Calculated properties

Crystal  Symmetry  Case  Method  Remark  Energy of formation [eV]
rhombohedral Cr3GaTiSe8  R3m, rhombohedral  neutral interstitial Se, 26-atom supercell, elemental reference states  DFT-PBEsol  -  1.73
orthorhombic In5GaP3As3  Pmm2, orthorhombic  neutral In vacancy (site 4 of 5), 24-atom supercell, elemental reference states  hybrid DFT (HSE06)  doubtful: it includes the strain energy of another functional's geometry  4.04
monoclinic CsCr5Se8  C2/m, monoclinic  neutral interstitial Cr, 28-atom supercell, elemental reference states  DFT (r2SCAN)  -  0.68
hexagonal Ta2CN  P-6m2, hexagonal  neutral interstitial N, 32-atom supercell, elemental reference states  PET-MAD-S 1.6 (machine-learned potential)  -  0.03
rhombohedral GaAl6P4As3  R3m, rhombohedral  neutral Ga on the P site (site 4 of 4), 42-atom supercell, elemental reference states  DFT (LDA)  doubtful: it includes the strain energy of another functional's geometry  3.37
trigonal ZrTa2Pt2Se10  P-3m1, trigonal  neutral Pt vacancy, 45-atom supercell, elemental reference states  DFT (r2SCAN)  doubtful: it includes the strain energy of another functional's geometry  3.45
orthorhombic Au4FBr3  Cmm2, orthorhombic  neutral Au vacancy (next to 1 F), 32-atom supercell, elemental reference states  r2SCAN+D3(BJ)  -  -0.06
Ba2Au3InGa4  P-4m2  neutral Ba vacancy, 30-atom cell, from the pure elements  optPBE-vdW  doubtful: it includes the strain energy of another functional's geometry  3.08